Computed values

With ωB97X-D3(BJ), we obtain for gaseous Mn(iPr-amd)2⁺ (quintet, cation of: bis(N,N'-diisopropylacetamidinato)manganese) a Mn partial atomic charge (Hirshfeld) of 0.55 e, a least positive Hirshfeld charge on one N,N'-diisopropylacetamidinato ligand of 0.21 e, a most positive Hirshfeld charge on one N,N'-diisopropylacetamidinato ligand of 0.23 e, a Mn Hirshfeld spin population of 3.75, a lowest Hirshfeld spin population on one N,N'-diisopropylacetamidinato ligand of 0.12 and a highest Hirshfeld spin population on one N,N'-diisopropylacetamidinato ligand of 0.13.

With ωB97X-D3(BJ), we obtain for gaseous MnCp(CO)(PF3)⁻ (doublet, anion of: carbonyl(cyclopentadienyl)(trifluorophosphine)manganese) a Mn partial atomic charge (Hirshfeld) of -0.09 e, a Hirshfeld charge on the Cp ligand of -0.29 e, a charge on the carbonyl ligand from Hirshfeld population analysis of -0.32 e, a sum of Hirshfeld atomic charges over the PF₃ ligand of -0.30 e, a Mn Hirshfeld spin population of 1.19 and a Hirshfeld spin population of the cyclopentadienyl (Cp) group of 0.04.

Calculations on gaseous Mn(CF3)(CO)4 (name: tetracarbonyl(trifluoromethyl)manganese) with ωB97X-D3(BJ) yield a Mn partial atomic charge (Hirshfeld) of 0.01 e, a Hirshfeld (stockholder) charge of the trifluoromethyl moiety of -0.20 e, a minimum Hirshfeld charge on a single CO ligand of 0.01 e and a maximum Hirshfeld partial charge among the CO ligands of 0.08 e.